DFT results

## amorphous SiO2 with 4.1×10¹⁴ OH/cm², HfI4 adsorbed on a full inhibitor layer of butylphosphonic acid (bound by BuPO3H2 + OH* → PC4H10O3* + H2O; 3.4 per nm²), less one molecule per cell,, slab cell with a surface area of 1.45 nm²
transition-state theory on optB88-vdW//r2SCAN+rVV10 results
remark: not checked against measurements; one patch of a glass that a learned potential made; the slab has a lower form; with estimated vibrations
Arrhenius activation energy for molecular desorption (250 °C): 2.34 eV
lg(k_des/s⁻¹), molecular desorption, T = 150 °C: -10.0
lg(k_des/s⁻¹), molecular desorption, T = 250 °C: -4.7
lg(k_des/s⁻¹), molecular desorption, T = 350 °C: -1.0

## amorphous Si3N4 with 4.3×10¹⁴ cm⁻² NH2 and 4.3×10¹⁴ cm⁻² NH, tricarbonyl(trimethylenemethane)ruthenium adsorbed on a full inhibitor layer of methanesulfonic acid (bound by MeSO3H + NH2* → CH3SO3* + NH3; 3.4 per nm²), slab cell with a surface area of 1.16 nm²
transition-state theory on HSE06-D3(BJ)//r2SCAN+rVV10 results
remark: not checked against measurements; one patch of a glass that a learned potential made; the slab has a lower form; with estimated vibrations
Arrhenius activation energy for molecular desorption (250 °C): 0.57 eV
lg(k_des/s⁻¹), molecular desorption, T = 150 °C: 10.8
lg(k_des/s⁻¹), molecular desorption, T = 250 °C: 12.1
lg(k_des/s⁻¹), molecular desorption, T = 350 °C: 13.0

## pristine W(110), MoO2Cl2 adsorbed on a full inhibitor layer of butanal (bound by butanal → C4H7O* + ½ H2; 4.0 per nm²), less one molecule per cell,, slab cell with a surface area of 1.48 nm²
transition-state theory on rev-vdW-DF2//r2SCAN+rVV10 results
remark: not checked against measurements; with estimated vibrations
Arrhenius activation energy for molecular desorption (400 °C): 3.54 eV
lg(k_des/s⁻¹), molecular desorption, T = 250 °C: -16.1
lg(k_des/s⁻¹), molecular desorption, T = 400 °C: -8.5
lg(k_des/s⁻¹), molecular desorption, T = 550 °C: -3.7